Computed values

## Sc2AgGa3 (space group Pmm2)
r2SCAN meta-GGA results
density of states N(E) averaged over approximately E$_F$ ± 0.2 eV: 0.512 states/eV per atom

## Sc$_5$InAlN$_7$ (space group R3m, #160)
PET-OMat-S+D3(BJ) (machine-learned potential) results
single-crystal elastic constant C44: 118.1 GPa
Hill-averaged Poisson ratio: 0.232
longitudinal sound velocity v$_l$ (polycrystalline): 8.720 km/s
shear sound speed (polycrystalline): 5.149 km/s
Debye temperature from elastic constants: 763.5 K